crystal  symmetry  case  functional  remark  result
CeNi₂In  No. 225  in the unit cell of CeAu₂In  optPBE-vdW  -  density of states within about 0.2 eV of the Fermi level 2.341 states/eV per atom; mean Fermi velocity 1.582 10⁵ m/s; largest spin moment on one atom 0.000 μB
PtBiSe  No. 31  -  HSE06 hybrid DFT  -  density of states within about 0.2 eV of the Fermi level 0.439 states/eV per atom
V₅CoSi₂  No. 115  -  r2SCAN-L  -  density of states within about 0.2 eV of the Fermi level 0.781 states/eV per atom
V₅Te₄  No. 87  applied [001]–[110] shear of +0.75%  DFT (PBEsol)  -  density of states within about 0.2 eV of the Fermi level 0.680 states/eV per atom; spin polarisation near the Fermi level -5.59 %; largest spin moment on one atom 0.107 μB; energy relative to the unstrained cell 0.146 meV/atom; shear stress 0.328 GPa
Cd₄SnSe₅  No. 166  in the unit cell of Cd₄SnS₅  TPSS  -  density of states within about 0.2 eV of the Fermi level 0.115 states/eV per atom
Ti₅In₄Ga  No. 123  -  optB86b-vdW  -  density of states within about 0.2 eV of the Fermi level 0.847 states/eV per atom
Pt₄SiGe₃  No. 160  in the unit cell of Sn₄SiGe₃  MS1  doubtful: a control may not isolate what it is meant to, or may not be quite as described  density of states within about 0.2 eV of the Fermi level 0.297 states/eV per atom
Li₃Ge  No. 225  -  PBEsol+SOC  -  density of states within about 0.2 eV of the Fermi level 0.334 states/eV per atom
RhNiAgTi3  Amm2  on the lattice of RhNiAgAl3  vdW-DF  -  density of states within about 0.2 eV of the Fermi level 1.253 states/eV per atom
TaCo₂Al₅  No. 139  pressurized to 6 GPa  optB86b-vdW  -  density of states within about 0.2 eV of the Fermi level 0.189 states/eV per atom
MnFe₂Pt₂Pd₅  No. 123  -  DFT (PBEsol)  -  density of states within about 0.2 eV of the Fermi level 0.920 states/eV per atom; spin polarisation near the Fermi level -17.56 %; largest spin moment on one atom 3.711 μB
LaPdCuCd  No. 160  in the unit cell of LaPdCuZn  HSE06 hybrid DFT  -  density of states within about 0.2 eV of the Fermi level 0.455 states/eV per atom; mean Fermi velocity 6.044 10⁵ m/s
BaLaMn₂S₅  No. 123  pressurized to 2 GPa  PBEsol+SOC  -  density of states within about 0.2 eV of the Fermi level 0.409 states/eV per atom; largest spin moment on one atom 3.539 μB; largest orbital moment on one atom, in size 0.007 μB
Ti₂Rh₂In  No. 127  in the unit cell of Ti₂Co₂In  DFT-LDA  -  density of states within about 0.2 eV of the Fermi level 0.639 states/eV per atom
HfTaNbWC₄  No. 8  ε_[001] = -1.5%, uniaxial  DFT (PBEsol)  -  density of states within about 0.2 eV of the Fermi level 0.308 states/eV per atom; energy relative to the unstrained cell 3.961 meV/atom; uniaxial stress, positive in tension -7.677 GPa
WIrNi₄  No. 216  biaxially strained by -1.5% in the (001) plane, cell otherwise fixed  DFT (PBEsol)  -  density of states within about 0.2 eV of the Fermi level 1.011 states/eV per atom; energy relative to the unstrained cell 12.05 meV/atom; mean in-plane stress, positive in tension -11.37 GPa
Sc₂HfO  No. 194  -  r2SCAN meta-GGA  -  density of states within about 0.2 eV of the Fermi level 0.805 states/eV per atom
BiVO3  R3c  -  DFT (PBEsol)  -  density of states within about 0.2 eV of the Fermi level 0.640 states/eV per atom; spin polarisation near the Fermi level 99.73 %; largest spin moment on one atom 1.767 μB
W₂Ru₇Co  No. 156  applied [11̄00]–[0001] shear of +2.25%  r2SCAN meta-GGA  -  density of states within about 0.2 eV of the Fermi level 0.855 states/eV per atom; spin polarisation near the Fermi level -3.26 %; largest spin moment on one atom 1.536 μB
MnCo₂Pb  No. 225  uniaxially strained by +1.5% along [001], zero transverse strain  MS-B86bl  -  density of states within about 0.2 eV of the Fermi level 0.618 states/eV per atom; mean Fermi velocity 3.968 10⁵ m/s; spin polarisation near the Fermi level -4.38 %; largest spin moment on one atom 3.528 μB; energy relative to the unstrained cell 1.725 meV/atom; uniaxial stress, positive in tension 2.872 GPa
Mo₂Cr₂C₃  No. 12  -  DFT-LDA  -  density of states within about 0.2 eV of the Fermi level 0.687 states/eV per atom
NbCo₂Al  No. 123  -  r2SCAN meta-GGA  -  density of states within about 0.2 eV of the Fermi level 0.670 states/eV per atom; mean Fermi velocity 4.189 10⁵ m/s; shear modulus (Hill average) 102.2 GPa; Young's modulus (Hill average) 263.9 GPa; elastic constant C11 335.3 GPa; elastic constant C12 139.1 GPa
WAu₅  No. 189  -  optB88-vdW  -  density of states within about 0.2 eV of the Fermi level 0.630 states/eV per atom
alpha-TiPt  -  (100)-plane biaxial strain: +2%  WC  -  density of states within about 0.2 eV of the Fermi level 1.112 states/eV per atom; mean Fermi velocity 2.878 10⁵ m/s
niobium(II) sulfide  No. 225  -  HSEsol  -  density of states within about 0.2 eV of the Fermi level 0.784 states/eV per atom; mean Fermi velocity 8.061 10⁵ m/s
CoNiAl₂  No. 123  -  HSE12  -  density of states within about 0.2 eV of the Fermi level 0.194 states/eV per atom; mean Fermi velocity 9.425 10⁵ m/s
La₂Pd₄CuGa₃  No. 115  -  PBEsol+SOC  -  density of states within about 0.2 eV of the Fermi level 0.694 states/eV per atom
Sc₅Ag₄Zn  No. 123  ε_[110] = -4.5%, uniaxial  DFT (PBEsol)  -  density of states within about 0.2 eV of the Fermi level 0.891 states/eV per atom; uniaxial stress, positive in tension -4.212 GPa
TaNbRh₆  No. 123  (001)-plane biaxial strain: -1.5%  AM05  -  density of states within about 0.2 eV of the Fermi level 0.525 states/eV per atom
chromium monophosphide  No. 109  -  WC  -  density of states within about 0.2 eV of the Fermi level 0.992 states/eV per atom; mean Fermi velocity 2.222 10⁵ m/s
V₄CoNi₄  No. 139  -  DFT-LDA  -  density of states within about 0.2 eV of the Fermi level 1.379 states/eV per atom
BaAuP  No. 187  -  DFT (PBEsol)  -  density of states within about 0.2 eV of the Fermi level 0.159 states/eV per atom